Computed values

Ag3Cu3P2S8 in P1 | DFT-r2SCAN | hole mass (at 19° from c) 0.69 m_e | hole mass (at 20° from the normal to the ac plane) 0.85 m_e | hole mass (at 9° from the normal to the bc plane) 1.7 m_e